First-principles data

[MPB, on r²SCAN with the gap of HSE06] BaTi₂SnO₆ (R3m): minimum pitch between two waveguides at 532 nm = 584 nm
[MPB, on r²SCAN with the gap of HSE06] Ga₂WN₄ (R3̄): minimum pitch between two waveguides at 532 nm = 655 nm